DFT results

Q: What does HSE06-D3(BJ)//r²SCAN+rVV10 give for the reaction O-GaEt(OH)* + H2O → O-Ga(OH)2* + C2H6 (co-reactant's ligand exchange; following O-H* + GaEt3 → O-GaEt2* + C2H6 and then O-GaEt2* + H2O → O-GaEt(OH)* + C2H6; the grafted Ga is bonded to one O and one OH of the surface) on hydroxylated α-cristobalite SiO$_{2}$(101) (single silanols, 4.9 OH/nm²) (1.63 nm² surface cell) (remark: r2SCAN+rVV10 missed its lab check on barriers; a higher saddle may lie on the way)?
A: The forward barrier from the adsorbed state is 1.97 eV, the transition state energy E$_{TS}$ referenced to the non-interacting reactants is 0.97 eV and the E$_{a}$,rev from an intermediate is 1.85 eV.